Computed values

When Er on Ca's site in CaF2 (Fm-3m) is calculated with HSE06 (remark: this method missed its lab check on levels), the ZPL for capture of a valence-band hole (initial charge state 0) is 8.91 eV, the lattice reorganization energy λ (h⁺ capture, initial q = 0) is 1.89 eV, the mean phonon energy ħω for hole capture at q = 0 is 45 meV, the Huang–Rhys factor S (lower bound, hole capture, q = 0) is 42.0, the classical nonradiative hole-trapping barrier (defect charge 0 before capture) is 6.49 eV and the peak photon energy emitted if hole capture by the 0 charge state is radiative is 7.01 eV.
When a Li-on-B substitution (Li(B)) in cubic BP is calculated with HSE06, the ZPL for capture of a valence-band hole (initial charge state -2) is 1.16 eV.
When a K-on-In substitution (K(In)) in ordered In0.25Al0.75P (P-43m, no. 215) (chemically ordered alloy) is calculated with HSE06, the ZPL energy for electron capture by the -1 charge state is 1.01 eV, the reorganisation energy λ for electron capture by a centre of charge -1 is 0.22 eV, the mean phonon energy E_ph for capture of an electron by the -1 charge state is 38 meV, the classical electron capture barrier ΔE_b (initial charge -1) is 0.70 eV, the photoluminescence peak energy for radiative recombination of a conduction-band electron with the defect in charge state -1 is 0.79 eV and the 300 K emission peak width (FWHM) for capture of a CBM electron by the -1 charge state is 0.27 eV.
We ran HSE06 on Nb on Al's site in In3AlAs4 (P-43m) (an ordered alloy) and found that its ZPL energy for electron capture by the +1 charge state is 0.53 eV, its reorganisation energy λ for electron capture by a centre of charge +1 is 0.12 eV, its mean phonon energy E_ph for capture of an electron by the +1 charge state is 25 meV, its lower bound on the Huang–Rhys factor S for electron capture in charge state +1 is 4.7, its classical electron capture barrier ΔE_b (initial charge +1) is 0.37 eV and its photoluminescence peak energy for radiative recombination of a conduction-band electron with the defect in charge state +1 is 0.42 eV.